Computed values

Crystal	Symmetry	Case	Functional	Remark	Result
W	Im3̄m, no. 229	Mo solute atom at the (110) surface, unreconstructed, with the step along [1-11], on the vicinal (5 4 -1) surface with terraces 11.6 Å wide, one Mo per 8.2 Å of step, relative to Mo in place of a top-layer W atom in the terrace's middle	DFT-PBEsol	not checked against measurements	relative energy of the solute on a step-edge W lattice site -0.15 eV; site energy for substitution of a top-layer W atom at the foot of the step 0.11 eV; E_site (solute adatom attached to the step, μ_W = E_bulk per atom) 0.40 eV; site energy as a terrace adatom (extra W atom referenced to the bulk) 1.09 eV
Cu	Fm3̄m, no. 225	Pt solute atom at the (111) surface, unreconstructed, with the B step (close-packed, with a triangular microfacet), on the vicinal (332) surface with terraces 11.7 Å wide, one Pt per 7.6 Å of step, relative to Pt in place of a top-layer Cu atom in the terrace's middle	r2SCAN+rVV10 on rescaled PBEsol geometries	not checked against measurements	relative energy of the solute on a step-edge Cu lattice site 0.25 eV; site energy for substitution of a top-layer Cu atom at the foot of the step -0.03 eV; E_site (solute adatom attached to the step, μ_Cu = E_bulk per atom) 0.95 eV; site energy as a terrace adatom (extra Cu atom referenced to the bulk) 1.99 eV
Ir	Fm3̄m, no. 225	Ru solute atom at the (111) surface, unreconstructed, with the B step (close-packed, with a triangular microfacet), on the vicinal (332) surface with terraces 12.5 Å wide, one Ru per 8.1 Å of step, relative to Ru in place of a top-layer Ir atom in the terrace's middle	RPBE on rescaled PBEsol geometries	not checked against measurements	relative energy of the solute on a step-edge Ir lattice site -0.04 eV; site energy for substitution of a top-layer Ir atom at the foot of the step -0.12 eV; E_site (solute adatom attached to the step, μ_Ir = E_bulk per atom) 0.66 eV; site energy as a terrace adatom (extra Ir atom referenced to the bulk) 1.43 eV
Ag	Fm-3m	La on Ag's site at the coherent twin boundary on (111), relative to its site in the bulk	RPBE on rescaled r2SCAN geometries (VASP)	not checked against measurements	relative energy of the site with local hexagonal stacking at a distance of 0.0 Å from the middle of the fault -0.023 eV; relative energy of the site with local cubic stacking at a distance of 2.4 Å from the middle of the fault -0.015 eV
AlSb	F4̄3m, no. 216	interstitial copper at an intrinsic stacking fault on the (111) plane, charge +1, relative to its lowest site in the bulk on the polar fault's lower-energy side	r2SCAN (VASP)	not checked against measurements; uncertain by about 0.005 eV from the potential step across the fault	relative energy of the site coordinated by 3 Sb and 3 Al atoms, 5.4 Å from the fault centre towards the anion-terminated face -0.007 eV; E_site (12.1 Å from the fault midplane toward the anion face, neighbors: 4 Sb) 0.180 eV
CdSe	P6₃mc, no. 186	vacant selenium site at a basal (0001) fault of type I2, charge 0, relative to its site in the bulk	PBEsol on rescaled r2SCAN geometries (VASP)	not checked against measurements	E_site (cubic stacking, 0.4 Å from the fault midplane toward the anion face) 0.028 eV; site energy at 3.1 Å from the fault center toward the cation face (cubic stacking) 0.033 eV; site energy E_site in hexagonal (ABA) stacking at a distance of 4.0 Å from the central plane of the fault in the anion-face direction -0.006 eV
Rh	Fm-3m	solute In on the (111) surface, unreconstructed, with the B step (close-packed, with a triangular microfacet), on the vicinal (332) surface with terraces 12.3 Å wide, one In per 8.0 Å of step, relative to In in place of a top-layer Rh atom in the terrace's middle	r2SCAN+rVV10 on rescaled PBEsol geometries	not checked against measurements; run without spin, though the metal is nearly magnetic	relative energy of the solute on a step-edge Rh lattice site -0.32 eV; site energy for substitution of a top-layer Rh atom at the foot of the step 0.94 eV; E_site (solute adatom attached to the step, μ_Rh = E_bulk per atom) -0.02 eV; site energy as a terrace adatom (extra Rh atom referenced to the bulk) 0.71 eV
Ru	Fm3̄m, no. 225	substitutional S on the Ru site at the (111) intrinsic stacking fault, relative to its site in the bulk	r2SCAN (VASP)	not checked against measurements; the reference site may not be converged; a lower structure may be missing	relative energy of the site with local hexagonal stacking at a distance of 1.1 Å from the middle of the fault 0.535 eV; relative energy of the site with local cubic stacking at a distance of 3.2 Å from the middle of the fault 0.181 eV; relative energy of the site with local cubic stacking at a distance of 5.4 Å from the middle of the fault 0.003 eV; relative energy of the site with local cubic stacking at a distance of 9.8 Å from the middle of the fault -0.036 eV
BAs	F4̄3m, no. 216	Sc solute atom at an B lattice site, coherent TB on (111),, a rotation twin, charge 0, relative to its site in the bulk	r2SCAN (VASP)	not checked against measurements; a lower structure may be missing	site energy E_site in hexagonal (ABA) stacking at a distance of 1.1 Å from the central plane of the fault in the anion-face direction 0.062 eV; site energy at 1.7 Å from the fault center toward the cation face (cubic stacking) -0.146 eV; E_site (cubic stacking, 3.8 Å from the fault midplane toward the anion face) 0.093 eV; site energy at 4.5 Å from the fault center toward the cation face (cubic stacking) 0.022 eV; E_site (cubic stacking, 6.6 Å from the fault midplane toward the anion face) 0.004 eV